DFT results

formula; symmetry; method; remark; ΔH_mix relative to Ca2Pd2Zn (Immm) and Ca2Ag2Zn (Immm) [meV atom⁻¹]
Ca2AgPdZn; C2/c; r2SCAN+SOC; doubtful: it includes the strain energy of another functional's geometry; 8.92